transition-state theory with Eckart tunneling on ωB97M-V//ωB97X-D3(BJ) run on gas-phase oxidative addition of CH4 to Co(CO)3 to form CoH(CH3)(CO)3 (remark: this method missed its lab check on rates; may be far slower at low pressure) finished: log10 of the per-collision reaction probability at 100 °C in the high-pressure limit = -15.4, log10 of the per-collision reaction probability at 200 °C in the high-pressure limit = -12.8, log10 of the per-collision reaction probability at 300 °C in the high-pressure limit = -11.1, log10 of the per-collision reaction probability at 400 °C in the high-pressure limit = -9.9
transition-state theory with Eckart tunneling on ωB97M-V//ωB97X-D3(BJ) run on gas-phase reaction Mo(NH2)2F4 + NH3 → Mo(NH2)3F3 + HF (remark: this method missed its lab check on rates) finished: log10 of the per-collision reaction probability at 100 °C in the high-pressure limit = -12.2, log10 of the per-collision reaction probability at 200 °C in the high-pressure limit = -10.7, log10 of the per-collision reaction probability at 300 °C in the high-pressure limit = -9.6, log10 of the per-collision reaction probability at 400 °C in the high-pressure limit = -8.8
transition-state theory with Eckart tunneling on ωB97M-V//ωB97X-D3(BJ) (ωB97X-V for some structures) run on gas-phase oxidative addition of CH3CH2I to MoBr4 to form Mo(C2H5)Br4I (remark: this method missed its lab check on rates; spin-contaminated; needs a change of spin, so may be far slower; may be far slower at low pressure; a path in another spin may be far faster; backside and radical paths weren't searched) finished: log₁₀ reaction probability per collision (100 °C, singlet surface, high-pressure limit) = -31.5, log₁₀ reaction probability per collision (200 °C, singlet surface, high-pressure limit) = -26.0, log₁₀ reaction probability per collision (300 °C, singlet surface, high-pressure limit) = -22.4, log₁₀ reaction probability per collision (400 °C, singlet surface, high-pressure limit) = -19.8
transition-state theory with Eckart tunneling on ωB97M-V//ωB97X-D3(BJ) run on bimolecular gas-phase exchange ScBr3 + SiH2I2 → ScBr2I + SiH2BrI (remark: not checked against measurements) finished: log10 of the per-collision reaction probability at 100 °C in the high-pressure limit = -8.2, log10 of the per-collision reaction probability at 200 °C in the high-pressure limit = -7.7, log10 of the per-collision reaction probability at 300 °C in the high-pressure limit = -7.4, log10 of the per-collision reaction probability at 400 °C in the high-pressure limit = -7.1
transition-state theory with Eckart tunneling on ωB97M-V//ωB97X-D3(BJ) run on gas-phase reaction Ta(CH3)3Cl2 + HI → Ta(CH3)2Cl2I + CH4 (remark: this method missed its lab check on rates) finished: log10 of the per-collision reaction probability at 100 °C in the high-pressure limit = -9.8, log10 of the per-collision reaction probability at 200 °C in the high-pressure limit = -8.6, log10 of the per-collision reaction probability at 300 °C in the high-pressure limit = -7.8, log10 of the per-collision reaction probability at 400 °C in the high-pressure limit = -7.2
transition-state theory with Eckart tunneling on ωB97M-V//ωB97X-D3(BJ) run on gas-phase oxidative addition of SiH2Cl2 to IrCl3 to form IrH(SiHCl2)Cl3 (remark: this method missed its lab check on rates; overstated, as the saddle lies below the reactants; may be far slower at low pressure; another path may be far faster; strong spin-orbit coupling is left out) finished: log10 of the per-collision reaction probability at 100 °C in the high-pressure limit = -0.5, log10 of the per-collision reaction probability at 200 °C in the high-pressure limit = -1.5, log10 of the per-collision reaction probability at 300 °C in the high-pressure limit = -2.2, log10 of the per-collision reaction probability at 400 °C in the high-pressure limit = -2.7
transition-state theory with Eckart tunneling on ωB97M-V//ωB97X-D3(BJ) run on gas-phase oxidative addition of NH3 to RhH(PF3)3 to form RhH2(NH2)(PF3)3 (remark: this method missed its lab check on rates; in ωB97M-V at 300 °C it's limited by the product's own Gibbs energy, so only an upper bound; a species has a lower, rearranged form; needs a change of spin, so may be far slower; may be far slower at low pressure; a path in another spin may be far faster; a species is a high-lying triplet, not what would really form) finished: log₁₀ reaction probability per collision (100 °C, singlet surface, high-pressure limit) = -39.0, log₁₀ reaction probability per collision (200 °C, singlet surface, high-pressure limit) = -31.1, log₁₀ reaction probability per collision (300 °C, singlet surface, high-pressure limit) = -26.0, log₁₀ reaction probability per collision (400 °C, singlet surface, high-pressure limit) = -22.4
transition-state theory with Eckart tunneling on ωB97M-V//ωB97X-D3(BJ) run on gas-phase protolysis Ti(N(CH3)2)2Cl2 + CH3OH → Ti(N(CH3)2)2(CH3O)Cl + HCl (remark: this method missed its lab check on rates) finished: log10 of the per-collision reaction probability at 100 °C in the high-pressure limit = -7.8, log10 of the per-collision reaction probability at 200 °C in the high-pressure limit = -7.4, log10 of the per-collision reaction probability at 300 °C in the high-pressure limit = -7.1, log10 of the per-collision reaction probability at 400 °C in the high-pressure limit = -6.8